Computed values

When PbSn3O8(031) surface [No. 71] is calculated with r²SCAN (remark: may be polar), the surface energy is 1.39 J m-2.

When AgMg2GaTe4(101) surface [No. 121] is calculated with r²SCAN, the surface energy is 0.40 J m-2.

We ran r²SCAN on ordered ZnSnAs0.5P1.5(100) surface [No. 5] and found that its surface energy is 0.81 J m-2.

When the (100) surface of Li2MnSiS4 [I-4] is calculated with r²SCAN, the surface energy is 0.66 J m-2.

We ran r²SCAN on C15 ZrW2(211) surface and found that its surface energy is 3.26 J m-2.

We ran r²SCAN on the (100) surface of Zr4CuP [P4/mcc] and found that its surface energy is 1.97 J m-2.

When W2B(101) surface [No. 140] is calculated with r²SCAN, the surface energy is 3.50 J m-2.

When Li2Se2(10-11) surface [No. 194] is calculated with r²SCAN, the surface energy is 0.32 J m-2.

We ran r²SCAN on RaTi2O5(011) surface [No. 62] and found that its surface energy is 0.78 J m-2.

When Ti5Os(001) surface [No. 12] is calculated with r²SCAN, the surface energy is 2.28 J m-2.

We ran r²SCAN on KMg2Al3Si2O10F2(001) surface [No. 5] (remark: may be polar) and found that its surface energy is 1.07 J m-2.

When bilayer Ruddlesden-Popper Sr3Mo2O7(001) surface is calculated with r²SCAN, the surface energy is 0.84 J m-2.

When ThNbSi3(10-11) surface [No. 194] is calculated with r²SCAN, the surface energy is 1.68 J m-2.

We ran r²SCAN on SrZn3O4(401) surface [No. 8] and found that its surface energy is 0.86 J m-2.

When PrZnGa3(213) surface [No. 107] is calculated with r²SCAN, the surface energy is 1.01 J m-2.

When BaSn2(10-11) surface [No. 164] is calculated with r2SCAN+rVV10, the surface energy is 0.67 J m-2.

We ran r²SCAN on defect chalcopyrite CdGa2Te4(110) surface (remark: may be polar) and found that its surface energy is 0.42 J m-2.

When Ca3SnSe4(0001) surface [No. 166] is calculated with r2SCAN+rVV10, the surface energy is 0.37 J m-2.

When Mg2ZnS3(101) surface [No. 9] is calculated with r2SCAN+rVV10, the surface energy is 0.74 J m-2.

When VAu4(121) surface [No. 87] is calculated with r²SCAN, the surface energy is 1.06 J m-2.

We ran r²SCAN on the (101) surface of YFe5Ga7 [Imm2] and found that its surface energy is 1.47 J m-2.

We ran r²SCAN on CaGdHg2(110) surface [No. 225] and found that its surface energy is 0.81 J m-2.

We ran r²SCAN on B2 TiAl(100) surface and found that its surface energy is 1.93 J m-2.

When BaRhCd(100) surface [No. 12] is calculated with r²SCAN, the surface energy is 0.44 J m-2.

When beta-Ga2O3(100) surface [No. 12] is calculated with r²SCAN, the surface energy is 0.68 J m-2.

When Zn2SiSe4(100) surface [No. 82] is calculated with r2SCAN+rVV10, the surface energy is 0.59 J m-2.

When ordered CuIn0.5Al0.5Se2(101) surface [No. 82] is calculated with r²SCAN, the surface energy is 0.43 J m-2.

We ran r²SCAN on GaNb3O9(210) surface [No. 26] and found that its surface energy is 0.82 J m-2.

We ran r²SCAN on ordered MgGeAs1.5P0.5(30-1) surface [No. 5] and found that its surface energy is 0.72 J m-2.

We ran r²SCAN on V2IrC(10-11) surface [No. 194] and found that its surface energy is 2.75 J m-2.

When LaIrSn(11-21) surface [No. 189] is calculated with r²SCAN, the surface energy is 1.05 J m-2.

We ran r2SCAN+rVV10 on the (210) surface of ZrMnSi [Pnma] and found that its surface energy is 2.13 J m-2.